DFT results

1. K4PbNp3O12 (Im-3m): DFT (r2SCAN) magnitude of m_s(Np) with SOC 0.88 μB
2. RaV2F6 (P-31m): r²SCAN+U magnitude of m_s(V) with SOC 2.28 μB
3. Na2PbRhF8 (P2/m): DFT (r2SCAN) magnitude of m_s(Rh) with SOC 0.56 μB, net μ_spin (SOC) 0.97 μB per formula unit
4. Li4CePu3S8 (R-3m): DFT (r2SCAN) magnitude of m_s(Ce) with SOC 0.98 μB, magnitude of m_s(Pu) with SOC 4.55 μB
5. SrFeTeO6 (P-31c): r²SCAN+U magnitude of m_s(Fe) with SOC 3.40 μB, net μ_spin (SOC) 4.00 μB per formula unit
6. Rb2MnSc2Te6 (C2/m): r²SCAN+rVV10 magnitude of m_s(Mn) with SOC 3.74 μB, net μ_spin (SOC) 3.16 μB per formula unit
7. Hf2TiCo2Si3 (Cmcm): DFT (r2SCAN) magnitude of m_s(Ti) with SOC 0.24 μB, magnitude of m_s(Co) with SOC 0.69 μB
8. LiBaHg2F8 (P-1): DFT (r2SCAN) magnitude of m_s(Hg) with SOC 0.16 μB, net μ_spin (SOC) 0.96 μB per formula unit
9. Np3P4 (I-43d): DFT (r2SCAN) magnitude of m_s(Np) with SOC 2.84 μB, magnitude of m_s(P) with SOC 0.17 μB, net μ_spin (SOC) 8.61 μB per formula unit
10. Fr2MnS2 (Ibam): r²SCAN+rVV10 magnitude of m_s(Mn) with SOC 4.09 μB
11. Sc4AuZnC2 (P-6m2): DFT (r2SCAN) magnitude of m_s(Zn) with SOC 0.18 μB, net μ_spin (SOC) 0.30 μB per formula unit
12. BiFeO4 (I41/a): r²SCAN+U magnitude of m_s(Fe) with SOC 3.82 μB
13. KLiPuBr6 (P-31c): r²SCAN+rVV10 magnitude of m_s(Pu) with SOC 3.81 μB, net μ_spin (SOC) 3.86 μB per formula unit
14. La2CoIrO6 (P21/c): r²SCAN+U magnitude of m_s(Co) with SOC 2.59 μB, net μ_spin (SOC) 3.81 μB per formula unit
15. La2CrIr3As4 (P-4m2): DFT (r2SCAN) magnitude of m_s(Cr) with SOC 3.16 μB
16. Ca2MnIr4Ga3 (P-4m2): DFT (r2SCAN) magnitude of m_s(Mn) with SOC 3.62 μB